DFT results

V6AlGe [Amm2] | PBEsol | Debye temperature derived from elastic moduli: 497.4 K